Calculated properties

Crystal & Space group & System & Method & Remark & Result & experiment \\
\hline
LaNbO4 & P-4m2 & on the lattice of YNbO4 & GGA-PBE & - & hole effective mass m$_h$* harmonically averaged over directions 1.157 m_0 & - \\
TiYSc$_2$O$_6$ & R32 & - & SCAN & - & net magnetization 0.10 μB/atom & - \\
ZrW3Si4 & Cmc21 & on the lattice of ZrTi3Si4 & GGA-PBEsol & - & electronic density of states near the Fermi level (within about 0.4 eV) 0.599 states/eV per atom & - \\
Ni$_2$CdZnO$_4$ & Cm & - & GGA-PBE & not the ground state & DOS at the Fermi level 0.195 states/eV per atom; spin polarization around the Fermi energy -89.63 %; largest atomic spin magnetic moment 1.512 Bohr magnetons & - \\
Mg4NSbBr2 & I-4m2 & - & LDA & - & V/N 20.7 Å³ per atom & - \\
NbNBr & P3m1 & - & PBE+D3(BJ) & - & V/N 17.4 Å³ per atom & - \\
In$_2$AlAsSb$_2$ & P3m1 & - & GGA-PBE & doubtful & electronic density of states near the Fermi level (within about 0.2 eV) 0.051 states/eV per atom & - \\
Ni$_8$Ge$_3$Si & Pmm2 & - & WC & doubtful: it includes the strain energy of another functional's geometry & E$_f$ -0.33 eV atom⁻¹ & - \\
ZrHf$_3$S$_8$ & - & nanosheet & GGA-PBE & - & average nearest-neighbor distance ⟨d$_{NN}$⟩ 2.557 Å; thickness between the outermost atoms 2.904 Å; lattice constant a 3.660 Å; cell parameter along the b axis 12.67 Å; average of the 6 shortest interatomic distances from the Hf site 2.558 Å & - \\
BaAl$_2$SnO$_6$ & P4/mmm & at 16 GPa & GGA-PBEsol & - & V/N 9.9 Å³ per atom & - \\
Al$_3$P$_2$As & P3m1 & ε_[0001] = +0.75%, uniaxial & GGA-PBE & - & strain energy 0.511 meV per atom; longitudinal stress in uniaxial tension (+) or compression (−) 1.030 GPa & - \\
Ga$_3$PAs$_2$ & I$\bar{4}$m2 & - & GGA-PBE & - & calculated bandgap 0.54 eV & - \\
Sr$_2$TiSnO$_6$ & Amm2 & - & r²SCAN & doubtful: it includes the strain energy of another functional's geometry & E$_f$ -2.99 eV atom⁻¹ & - \\
IrSi2 & Fm-3m & -2.4% uniaxial strain along [001] & r²SCAN & without LO-TO splitting & top zone-centre optical mode 326 cm^-1 & - \\
NaO3Cl & P21/m & - & rSCAN & - & E$_f$ -0.76 eV atom⁻¹ & NaO3Cl (P213): formation enthalpy = -365.77 kJ/mol (298 K) \\
Cs2S3 & Cmc21 & on the lattice of Cs2Se3 & HSE06@PBE & - & calculated minimum vertical band gap 2.484 eV & - \\